[DFT-r2SCAN] intermetallic MgSc3Ru2 in P4/mmm, no. 123, platinum on the ruthenium site (Pt_Ru), 1 out of 8: electronic DOS in a window of about ±0.4 eV centered on the Fermi energy = 0.493 states/eV per atom
[DFT-PBEsol] intermetallic ZrTi2Nb3Ni9 in P1, no. 1: E_form = -0.24 eV atom⁻¹
[DFT-HSE06] VGe2 in P6222, (11-20) surface, 6.3 Å film (remark: doubtful: it includes the strain energy of another functional's geometry): surface formation energy = 1.42 J m⁻²
[DFT-r2SCAN] intermetallic WMo8Pt3 in P2/m, no. 10, neutral missing platinum atom (v_Pt) (next to 12 Mo), 24-site supercell: electronic DOS in a window of about ±0.4 eV centered on the Fermi energy = 0.861 states/eV per atom
[MS0] 2H delafossite AgAlO2, vanadium on the silver site, 1 out of 8: total spin moment per cell = 2.063 μB, maximum local spin moment = 1.897 μB
[PET-OMat-S (machine-learned potential)] intermetallic PdAu4Ag3 in I4/mmm, no. 139: Voigt–Reuss–Hill shear modulus = 24.76 GPa, E_VRH = 69.41 GPa, elastic stiffness c11 = 137.8 GPa, elastic stiffness c12 = 101.1 GPa, elastic stiffness c13 = 110.7 GPa, elastic stiffness c33 = 136.7 GPa
[DFT-r2SCAN] Sn4PbSe5S in C2/m, no. 12: electronic DOS in a window of about ±0.4 eV centered on the Fermi energy = 0.376 states/eV per atom, energy relative to the composition-weighted average of Sn5Se5S and Pb5Se5S in their C2/m forms = -15.32 meV atom⁻¹
[HISS] intermetallic RhNi5In3Sn3 in Pmm2, no. 25: electronic DOS in a window of about ±0.4 eV centered on the Fermi energy = 0.321 states/eV per atom
[DFT-PBEsol] intermetallic LaPdGa in P-62m, no. 189: computed band-gap energy = 0.00 eV
[DFT-PBEsol] Cs2HfF4Cl2 in C2/m, no. 12, neutral missing fluorine atom (v_F), supercell size: 36 atoms, reference: pure elements: ΔEf = 6.42 eV
[DFT (LDA)] intermetallic YZrCo2 in P4/mmm, no. 123 (remark: doubtful: it includes the strain energy of another functional's geometry): E_form = -0.27 eV atom⁻¹
[rev-vdW-DF2] intermetallic Pd12Sn3Bi in P4/mmm, no. 123: electronic DOS in a window of about ±0.4 eV centered on the Fermi energy = 0.321 states/eV per atom